[HSE06-D3(BJ)//r2SCAN+rVV10 with a ωB97M-V cluster correction] α-cristobalite SiO₂(101) slab terminated by 4.9 single Si–OH groups per nm² of surface, etch step (*O)Si(OH)3 + H2O(g) + NH3(g) → *OH + NH3(g) + Si(OH)4(g) (H2O breaking the last Si-O back bond, with NH3 as the proton's relay; once the site has reacted with 2 H2O), 1.63 nm² cell (remark: r2SCAN+rVV10 missed its lab check on barriers): activation energy E_a with respect to the adsorbed reactant state = 1.20 eV, TS energy relative to isolated reactants = -0.02 eV, activation energy E_a of the reverse reaction from an intermediate = 0.88 eV, overall energy barrier (largest increase from any state to a subsequent one, including desorption) = 1.93 eV